{"formula": "MnPdTe2", "sg": "P-3m1", "xc": "GGA-PBEsol", "formation energy per atom [eV per atom]": -0.21}
{"formula": "Si4Ge2CSn", "sg": "Cm", "xc": "GGA-PBE", "formation energy per atom [eV per atom]": 0.27}
{"formula": "orthorhombic K3SbS4", "xc": "GGA-PBE", "formation energy per atom [eV per atom]": -0.91}
{"formula": "LiSi2N3", "sg": "Cmc2_1", "xc": "GGA-PBEsol", "formation energy per atom [eV per atom]": -1.29}
{"formula": "CoNiCuAl3", "sg": "Amm2", "xc": "vdW-DF-cx", "remark": "doubtful: it includes the strain energy of another functional's geometry", "formation energy per atom [eV per atom]": -0.47}
{"formula": "hexagonal Na3Bi", "sg": "P63/mmc", "xc": "DFT-LDA", "formation energy per atom [eV per atom]": -0.43, "measured": "formation enthalpy = -190.5 kJ/mol"}
{"formula": "HfSnSe2S2", "case": "sheet", "xc": "PET-MAD-S 1.6+D3(BJ) (machine-learned potential)", "formation energy per atom [eV per atom]": -1.00}
{"formula": "ordered GeTe0.75Se0.25", "case": "sheet", "xc": "PET-MAD-S 1.6 (machine-learned potential)", "remark": "doubtful: it relaxed to a cell whose proportions differ from the given one's by over 8%", "formation energy per atom [eV per atom]": -0.01}
{"formula": "Cr3Si-type Mo3Al", "xc": "r2SCAN meta-GGA", "remark": "doubtful: it includes the strain energy of another functional's geometry", "formation energy per atom [eV per atom]": -0.26}
{"formula": "ordered InP0.6As0.4", "sg": "I-4m2", "xc": "WC", "remark": "doubtful: it includes the strain energy of another functional's geometry", "formation energy per atom [eV per atom]": -0.20}
{"formula": "WTiO4", "sg": "Pmma", "xc": "r2SCAN meta-GGA", "formation energy per atom [eV per atom]": -2.58}
{"formula": "TaNb5N6", "sg": "P-6m2", "xc": "PET-OMat-S (machine-learned potential)", "formation energy per atom [eV per atom]": -1.16}